rev-vdW-DF2 run on Si/Ti-terminated Ti5Si3(0001) with adsorbed SiF2 (remark: this method missed its lab check on binding energies; the program warned about an electronic state) finished: harmonic Gibbs free energy of adsorption at 10 Pa and 200 °C = -1.35 eV, harmonic Gibbs free energy of adsorption at 10 Pa and 300 °C = -1.08 eV, harmonic Gibbs free energy of adsorption at 10 Pa and 400 °C = -0.82 eV
rev-vdW-DF2 run on SiH3OH/Mo(110) adsorption system (remark: this method missed its lab check on binding energies; some starts fell apart, so it may be short-lived) finished: harmonic Gibbs free energy of adsorption at 10 Pa and 200 °C = -1.36 eV, harmonic Gibbs free energy of adsorption at 10 Pa and 300 °C = -1.10 eV, harmonic Gibbs free energy of adsorption at 10 Pa and 400 °C = -0.84 eV
r²SCAN+rVV10//rev-vdW-DF2 run on SiFI3 adsorbed on Si-terminated tetragonal MoSi2(112) (remark: the same calculation in rev-vdW-DF2 missed its lab check on binding energies; an adsorbate has partly split) finished: harmonic Gibbs free energy of adsorption at 10 Pa and 200 °C = -0.50 eV, harmonic Gibbs free energy of adsorption at 10 Pa and 300 °C = -0.25 eV, harmonic Gibbs free energy of adsorption at 10 Pa and 400 °C = 0.00 eV
rev-vdW-DF2 run on Al/Sc-terminated Al3Sc(111) with adsorbed Al(C2H5)Br2 (remark: this method missed its lab check on binding energies; some starts fell apart, so it may be short-lived) finished: harmonic Gibbs free energy of adsorption at 10 Pa and 200 °C = -0.71 eV, harmonic Gibbs free energy of adsorption at 10 Pa and 300 °C = -0.44 eV, harmonic Gibbs free energy of adsorption at 10 Pa and 400 °C = -0.17 eV
r²SCAN+rVV10//rev-vdW-DF2 run on N2/Ru(10-11) adsorption system (remark: the same calculation in rev-vdW-DF2 missed its lab check on binding energies) finished: harmonic Gibbs free energy of adsorption at 10 Pa and 200 °C = 0.13 eV, harmonic Gibbs free energy of adsorption at 10 Pa and 300 °C = 0.38 eV, harmonic Gibbs free energy of adsorption at 10 Pa and 400 °C = 0.62 eV
optB88-vdW//rev-vdW-DF2 run on Al(C2H5)Cl2 adsorbed on Al-terminated Al3Ti(110) (remark: the same calculation in rev-vdW-DF2 missed its lab check on binding energies) finished: harmonic Gibbs free energy of adsorption at 10 Pa and 200 °C = -0.48 eV, harmonic Gibbs free energy of adsorption at 10 Pa and 300 °C = -0.20 eV, harmonic Gibbs free energy of adsorption at 10 Pa and 400 °C = 0.07 eV
optB88-vdW//rev-vdW-DF2 run on SiHCl3 on Si-terminated tetragonal WSi2(112) (remark: the same calculation in rev-vdW-DF2 missed its lab check on binding energies) finished: harmonic Gibbs free energy of adsorption at 10 Pa and 200 °C = 0.69 eV, harmonic Gibbs free energy of adsorption at 10 Pa and 300 °C = 0.92 eV, harmonic Gibbs free energy of adsorption at 10 Pa and 400 °C = 1.15 eV
r²SCAN+rVV10//rev-vdW-DF2 run on Co(tmeda)Cl2 adsorbed on Si-terminated CoSi2(111), tmeda: tetramethylethylenediamine (remark: the same calculation in rev-vdW-DF2 missed its lab check on binding energies; some starts fell apart, so it may be short-lived) finished: harmonic Gibbs free energy of adsorption at 10 Pa and 200 °C = -0.50 eV, harmonic Gibbs free energy of adsorption at 10 Pa and 300 °C = -0.22 eV, harmonic Gibbs free energy of adsorption at 10 Pa and 400 °C = 0.06 eV